tetragonal (P42/nmc) HfO2 with Sn on 3.12% of the cation sites and uncompensated vacancies on 3.12% of the O sites, stress-free, one quasi-random Hf31SnO62 cell by DFT-LDA (remark: not checked against measurements) => smallest of the three pseudocubic lattice parameters 5.008 Å, intermediate pseudo-cubic cell parameter 5.010 Å, maximum pseudocubic lattice parameter 5.106 Å
AbA/CaC/AbA-stacked 3-layer WS2, stacking written from the bottom layer up, anion sites capitalized, field-effect doping with two symmetric gates, 300 K electronic temperature, no relaxation upon doping by rev-vdW-DF2 with spin-orbit coupling (remark: not checked against measurements) => fraction of the doped electrons in layer 1 from the bottom at n = 1×10¹³ cm⁻² 0.24, fraction of the doped electrons in layer 2 from the bottom at n = 1×10¹³ cm⁻² 0.52, fraction of the doped electrons in layer 3 from the bottom at n = 1×10¹³ cm⁻² 0.24, fraction of the doped electrons in layer 1 from the bottom at n = 3×10¹³ cm⁻² 0.27, fraction of the doped electrons in layer 2 from the bottom at n = 3×10¹³ cm⁻² 0.45, fraction of the doped electrons in layer 3 from the bottom at n = 3×10¹³ cm⁻² 0.27
an interstitial N2 molecule in amorphous Ga-Zn oxide (Ga:Zn = 5:1), at a site beside a void where it rests at charge 0 as an N2 molecule, with N bonded to no metal, and N bonded to no metal, Fermi level at the conduction band minimum, against N2 gas by r2SCAN meta-GGA (remark: a learned potential made the glass; not checked against measurements; without dispersion; one site in one model) => ΔE_f (charge 0) 0.54 eV
clean (2×4)-reconstructed (001) surface of GaP with mixed dimers, reaction SiH4(g) → SiH3* + H* (dissociative adsorption; SiH3 goes to the P atom and H to the Ga atom) at the two atoms of one dimer (bare Ga and bare P), cell cross-section 2.36 nm² parallel to the surface by ωB97M-V//r2SCAN+rVV10 (remark: not checked against measurements) => ΔE_ads before reaction (negative if bound) -0.25 eV, reaction energy ΔE, separated reactants → product -0.90 eV
a single Ir adatom on Ru(0001) under 1.5% of biaxial tension by r2SCAN+rVV10 (remark: this method missed its lab check on metal adatoms) => ΔE_ads from the free atom (negative = exothermic) -6.327 eV
NbRhSi (niobium rhodium silicide) (Pnma, orthorhombic), geometry optimized at the r²SCAN level, axis convention b < a < c by HSE06 + Boltzmann transport with a constant relaxation time (remark: the same calculation in r2SCAN missed its lab check on Hall coefficients for a constant mean free path; the mean Hall coefficient's sign depends on the scattering that is assumed) => low-field Hall coefficient R_0 for H ∥ a at T = 295 K -7.81 ×10⁻¹⁰ m³/C, normal Hall coefficient at 295 K (low field along b, negative for n-type conduction) -2.44 ×10⁻¹⁰ m³/C, low-field ordinary Hall coefficient R_H at 295 K for B ∥ c -24.4 ×10⁻¹⁰ m³/C, ordinary R_H at 295 K (low-field limit, directional average, negative if electron-like) -11.6 ×10⁻¹⁰ m³/C
reaction SiI* + H* → HI* + Si* on Si-terminated NbSi2(10-12) by harmonic transition-state theory on rev-vdW-DF2 (remark: this method missed its lab check on barriers; a pose with a barely broken bond is lower; the saddle is mainly another motion than the bond's breaking) => log10 of the site-normalized forward rate constant in s⁻¹ at unit coverages, 200 °C -6.9, log10 of the site-normalized forward rate constant in s⁻¹ at unit coverages, 300 °C -3.2, log10 of the site-normalized forward rate constant in s⁻¹ at unit coverages, 400 °C -0.6
SiH2N(CH3)2–TiSi2(131) adsorption system (Strukturbericht C54 substrate, Si/Ti termination, Miller indices in the a < b < c setting) by rev-vdW-DF2 (remark: this method missed its lab check) => formation energy relative to CH4(g), NH3(g), SiH4(g) and H2(g) -0.64 eV
free pair of neutral cadmium and indium atoms, lowest electronic state obtained, classical binary collision, repulsive part of the potential only, cadmium on indium at rest, incident energy in the lab frame by scalar-relativistic r2SCAN (remark: not checked against measurements) => nuclear stopping cross-section S_n(E) at E = 198 eV 538 eV Å², nuclear stopping cross-section S_n(E) at E = 594 eV 1050 eV Å², nuclear stopping cross-section S_n(E) at E = 1979 eV 1950 eV Å², nuclear stopping cross-section S_n(E) at E = 5937 eV 3200 eV Å²
β-Ga2O3 (C2/m), Fe on Ga's site, octahedral Ga site, charge +2, 3 unpaired electrons by DFT (PBEsol) (remark: sensitive to a small gap between the defect's levels) => Fe–O bond-stretching force constant (2 nearest O neighbours) 9.3 eV/Å², k_stretch(Fe–O) for the 3rd nearest O 7.5 eV/Å², Fe–O stretching force constant for the 4th nearest O atom 5.0 eV/Å², radial spring constant between iron and the 5th to 6th closest oxygen atoms 2.7 eV/Å²
chlorine-modified β-Si3N4(10-10), obtained from the clean surface by replacing 4.5 N/nm² with 3 Cl apiece, simulation cell with a 1.32 nm² cross-section parallel to the surface by HSE06//r2SCAN+rVV10 (remark: a rebuilt layer, which a real surface needn't reach) => vacuum level shift relative to the unmodified surface, referenced to the electrostatic potential deep in the slab 0.12 eV
free pair of neutral lithium and lutetium atoms, lowest potential curve found, separated-atom asymptote set to zero by scalar-relativistic Hartree-Fock (remark: not checked against measurements) => interatomic potential at 0.9 Å 52.24 eV, interatomic potential at 1 Å 34.86 eV, interatomic potential at 1.1 Å 23.43 eV, interatomic potential at 1.2 Å 15.92 eV, interatomic potential at 1.3 Å 11.00 eV, interatomic potential at 1.4 Å 7.751 eV
the gas-phase dissociation CF3SO3H → SO2(OH) + CF3, parent molecule: trifluoromethanesulfonic acid by CCSD(T)//ωB97X-D3(BJ) (remark: not checked against measurements) => 0 K bond dissociation energy 2.95 eV
clean (111) surface of copper, reaction Hf(NEtMe)4 → C12H31HfN4* + H* (by C-H scission; Hf(NEtMe)4 = tetrakis(ethylmethylamido)hafnium) at a full inhibitor layer of 3-hexyne (bound by hexyne → C6H9* + ½ H2; 2.7 per nm²), less one molecule per cell,, cell footprint 1.48 nm² by rev-vdW-DF2//r2SCAN+rVV10 (remark: not checked against measurements; the inhibitors move aside, over an unknown barrier) => energy of the transition state with respect to the separated reactants 0.38 eV, energy barrier with respect to the adsorbed state 1.29 eV, TS energy on the inhibited surface relative to that on the uninhibited surface, each at its best site 1.13 eV
diamond(111), with one H on each top C atom, band of the C-H stretch of CH bonded to three C (one mode per cell) at the reacting site before the step C-H* + HfCl4 → C-HfCl3* + HCl, 0.9 nm² cell by DFT (PBEsol) => ω_harm 2860 cm-1
RhHF5 adsorbed on the Rh (111) facet by RPBE//rev-vdW-DF2 (remark: the same calculation in rev-vdW-DF2 missed its lab check) => formation energy with Rh(s), HF(g) and H2(g) as reference states 3.67 eV